Within LAK on r2SCAN geometries, an O atom (bonded to 3 Ga at 1.84 to 2.01 Å) (the higher in coupling of 2 such) in amorphous Ga2O3 (defect-free, quenched sample 3) (remark: such values missed their lab check; a learned potential made the glass) is found to have a ¹⁷O quadrupole coupling constant (C_Q) of 5.73 MHz.

Within optB88-vdW//rev-vdW-DF2, the reaction H2* + Cl* → HCl* + H* on Si-terminated C49-TiSi2(021) (axes a < c < b) (remark: the same calculation in rev-vdW-DF2 missed its lab check) is found to have an energy barrier measured from the isolated adsorbed reactants of 1.44 eV.

Within r2SCAN on r2SCAN+rVV10 geometries, a freestanding HfO2 membrane with (110) faces and 8 cation layers, derived from the monoclinic P21/c polymorph (at +1.5% biaxial strain, bare) (remark: not checked against measurements) is found to have a surface energy σ (mean of both faces, relative to the equally strained crystal) of 1.61 J/m2, an energy above the unstrained bulk P21/c phase of 500.2 meV per cation, an E_bulk(parent crystal, same strain) − E_bulk(monoclinic P21/c, unstrained) of 9.9 meV per cation and an unsigned vacuum potential jump ΔV_vac between opposite faces of 0.00 eV.

Within HSE06, a vacancy of O next to interstitial H in α-quartz SiO2 (P3221) (charge 0, spin 1/2, about C1 symmetry, nucleus: H with 1 Si at 1.45 Å, part of the defect, 2.79 Å from the atom with the most spin) (remark: this charge is never the stable one) is found to have an isotropic component of the ¹H hyperfine tensor of 1.11 MHz, a ¹H dipolar hyperfine coupling T (A∥ = a_iso + 2T) of 1.52 MHz and a local spin population from Voronoi analysis of 0.001 electrons.

Within r2SCAN, an interstitial nitrogen atom (N_i) in zinc-blende SiC (neutral, 1 unpaired electron) is found to have a dNN(N–C) of 1.39 Å, a bond-stretching force constant k between N and its nearest C neighbor of 34.6 eV/Å², a d(N–Si) for the 2 closest Si atoms of 1.70 Å and a longitudinal force constant ΦL(N–Si) for the 2 Si atoms nearest to N of 20.5 eV/Å².

H + ZrF4 → HF + ZrF3 (abstraction, gas phase) was studied in PW6B95-D3(BJ)//ωB97X-D3(BJ) (remark: the same calculation in ωB97M-V missed its lab check on activation energies), where its doublet TS enthalpy relative to isolated reactants (T = 298 K) equals 87.8 kJ mol⁻¹.

the gas-phase reaction P(tBu)3 → PH(tBu)2 + Me2C=CH2 was studied in CCSD(T)//PBE0-D3(BJ) (remark: not checked against measurements), where its molar enthalpy of reaction, Δ_rH_m, at 298 K equals 39.3 kJ mol⁻¹.

An O atom (bonded to 1 Ga and 2 Zn; 3.17 Å from the defect) at an O vacancy (charge 0; the missing O was bonded to 1 Ga and 2 Zn; nearest metals Ga at 1.6 Å, Zn at 1.7 Å, Zn at 1.8 Å, In at 3.0 Å and Ga at 3.4 Å) in amorphous InGaZnO_x (In/Ga/Zn molar ratio 5/1/3) was studied in LAK on r2SCAN geometries (remark: such values missed their lab check; a learned potential made the glass), where its ¹⁷O quadrupole coupling constant (C_Q) equals 4.86 MHz.

gaseous NiOI⁻ (triplet, anion of: iodooxonickel) was studied in ωB97X-D3(BJ), where its zero-point energy equals 0.082 eV.

An O atom (bonded to 3 In and 1 Zn; 1.60 Å from the defect) at interstitial H (charge -1; as a hydroxyl; nearest metals Zn at 2.4 Å, Zn at 2.5 Å, In at 2.5 Å, In at 2.6 Å and In at 2.7 Å) in amorphous In-Zn-O with In:Zn = 1:1 was studied in LAK on r2SCAN geometries (remark: such values missed their lab check; a learned potential made the glass; it may ionize in a larger cell; metals trap two of the electrons, and in HSE06 such forms are almost never as stable as charge +1; includes a lasting rearrangement of the glass), where its ¹⁷O quadrupole coupling constant (C_Q) equals 1.31 MHz.

An O atom (bonded to 1 In and 3 Ga; 3.65 Å from the defect) at an O vacancy holding one H (charge +1; as H on metal; the missing O was bonded to 3 In and 1 Zn; nearest metals In at 2.1 Å, In at 2.1 Å, In at 2.5 Å, Zn at 2.7 Å and Ga at 3.1 Å) in InGaZnO4 quenched into the amorphous state at 3 K ps⁻¹ was studied in r2SCAN (remark: not checked against measurements; a learned potential made the glass; without the cell's charged background, about 0.2 eV higher per unit of positive charge; with the core hole its sign may differ), where its O 1s XPS binding energy shift (initial-state approximation) referenced to the mean of all O sites in the defect-free film equals -0.20 eV and its O 1s binding energy shift without final-state effects, relative to the same atom in the absence of the defect equals 0.04 eV.

Within r2SCAN, wurtzite Al0.75Sc0.25N with Zn on 6.25% of the cation sites and compensating vacancies on 2.08% of the N sites (stress-free, one quasi-random Al33Sc12Zn3N47 cell, uniform polarization reversal through the layered hexagonal structure) (remark: the same calculation in r2SCAN+rVV10 missed its lab check; real films switch at far lower fields) is found to have a forward intrinsic coercive field (maximum-slope estimate from the switching path) of 18.6 MV/cm and a theoretical intrinsic coercivity from the steepest slope of the polarization-reversal path, backward of 17.8 MV/cm.

cleavage of SiH3SiH2SiH2* into SiH2SiH2* and SiH3* on PtSi(011) terminated by Si (axis convention b < a < c) was studied in RPBE//rev-vdW-DF2 (remark: not checked against measurements), where its ΔE_rxn (species adsorbed separately) equals -1.35 eV.

Within transition-state theory on optB88-vdW//r2SCAN+rVV10, the reaction [C4H10O3P]H* + HfCp(NMe2)3 → [C4H10O3P]Hf(C5H5)(NMe2)2* + HNMe2 (HfCp(NMe2)3 = (cyclopentadienyl)tris(dimethylamido)hafnium) at a full inhibitor layer of butylphosphonic acid (bound by BuPO3H2 → PC4H10O3* + ½ H2; 5.7 per nm²) on bare (0001) face of ruthenium (1.57 nm² cell, gas at 10 Pa) (remark: not checked against measurements; from a constrained structure, not a true saddle; its electronic state is in doubt; the reference layer relaxed to a lower form; with estimated vibrations) is found to have an Arrhenius activation energy Ea with the adsorbed state as initial state, T = 250 °C of 6.13 eV, a log10 k_fwd (k_fwd in s⁻¹, adsorbed reactant) at 250 °C of -50.7 and a log10 of the reaction probability per surface collision at 250 °C of -61.4.

A Zn atom (bonded to 4 O at 1.95 to 2.01 Å) in amorphous In-Zn oxide (In:Zn = 1:3) (defect-free, quenched sample 1) was studied in r2SCAN with semicore states (remark: such values missed their lab check; a learned potential made the glass), where its ⁶⁷Zn quadrupole coupling constant (C_Q) equals 10.3 MHz.

Within r2SCAN ΔSCF, an O atom (neighbours Zn at 1.94 Å (which has 4 O), In at 2.05 Å (5 O), In at 2.12 Å (6 O); 3.88 Å from the defect) at an O vacancy holding one H (charge -1; as H on metal; the missing O was bonded to 4 In; nearest metals In at 2.2 Å, In at 2.2 Å, In at 2.2 Å, In at 2.3 Å and In at 3.6 Å) in amorphous In-Ga-Zn oxide (In:Ga:Zn = 10:1:1) (remark: not checked against measurements; a learned potential made the glass; it may ionize in a larger cell; metals trap two of the electrons, and in HSE06 such forms are almost never as stable as charge +1; without the cell's charged background, about 0.2 eV higher per unit of positive charge) is found to have an O 1s chemical shift in binding energy, referenced to the average of all O sites in the defect-free film of -0.74 eV.

a regular Si-Si bond with added 2 H near the interface of Si4O5N2 on Si(001) (1.0 Å into the Si from interface 1) was studied in HSE06 (remark: one site in one model), where its net spin moment, q = +2 equals 0.00 μ_B.

Within r2SCAN, wurtzite AlN with 25% Sc on the cation sublattice ((0001) film at -3% biaxial strain, one quasi-random Al36Sc12N48 cell) (remark: not checked against measurements) is found to have an a lattice parameter of 3.127 Å and a c lattice parameter of 5.149 Å.

Within HSE06 on r2SCAN+rVV10 geometries, a vacuum-separated Hf0.5Zr0.5O2 (100) slab containing 6 cation planes and constructed from the non-centrosymmetric orthorhombic structure (space group Pca2_1) (polar axis c, Hf and Zr in alternate planes, with 1 × (3 O replaced by 2 N) on each face per 26 Å² cell) (remark: not checked against measurements; the k-mesh can miss a band edge) is found to have an electron affinity E_vac − EC (bulk EC, surface with positive bound polarization charge) of 3.03 eV and an E_vac − E_CBM(bulk) at the negative polar face of 3.30 eV.

the gas-phase dissociative ionization e⁻ + Pd(allyl) → Pd⁺ + allyl + 2 e⁻ was studied in r2SCAN-D4//ωB97X-D3(BJ) (remark: not checked against measurements), where its thermodynamic threshold (T = 0 K) equals 10.30 eV.

Within rev-vdW-DF2//r2SCAN+rVV10, the etch reaction Ir(s) + 2 HCl(g) + CO(g) → IrCl2(CO)(g) + H2(g) of Ir (bulk) (Fm-3m) (remark: only r2SCAN+rVV10 has a lab check's verdict) is found to have an overall reaction energy, normalised to the number of atoms removed of 1.23 eV.

Within RPBE, N solute atom in the [001]-tilt Σ5 (310) symmetric grain boundary of bcc Mo (one solute atom per 0.78 nm²) (remark: only its sign in r2SCAN was checked against measurements) is found to have a ΔW_sep per solute atom (Rice-Wang), solute at the most stable site of either fracture surface, negative for embrittlement of -0.97 eV.

Within DLPNO-CCSD(T)/CBS//B3LYP-D4 plus ωB97M-V/SMD solvation, the aqueous-phase reaction between HF and SiH2(SiH3)2 forming SiH2F(SiH3) and SiH4 (undissociated molecules at 1 mol/L in pure water, no explicit solvent) (remark: checked against only a few measurements; the continuum hydrates HF too weakly) is found to have a reaction free energy at 25 °C of -98.3 kJ mol⁻¹.

Within rev-vdW-DF2//r2SCAN+rVV10, the reaction Ru(EtCp)2 → C14H17Ru* + H* (by C-H scission; Ru(EtCp)2 = bis(ethylcyclopentadienyl)ruthenium) at a full inhibitor layer of hexafluoroacetylacetone (enol) (bound by Hhfac → C5HO2F6* + ½ H2; 2.7 per nm²) on bare (111) face of copper (1.48 nm² cell) (remark: not checked against measurements; the inhibitors move aside, over an unknown barrier) is found to have a transition-state energy referenced to the reactants at infinite separation of 1.22 eV, an activation barrier from the adsorbed state of 1.66 eV, a ΔETS, inhibited minus uninhibited surface, each at its best site of 0.88 eV and a reaction energy to the adsorbed products, relative to the separated reactants of 0.72 eV.